Simulation summary

When oxygen interstitial close to the SiO2/Si3N4 interface (distance to interface 2 = 0.5 Å, in a-SiO2, CN(Si) = 2 at q = +2, CN(Si) = 2 at q = -2) is calculated with DFT (r2SCAN) (remark: one site in one model; shallow levels aren't counted; includes a wider rearrangement of the stack; its depth differs with its charge), the q(EF = E_VBM), a-Si3N4 is 1 e and the q(EF = E_CBM), a-Si3N4 is -2 e.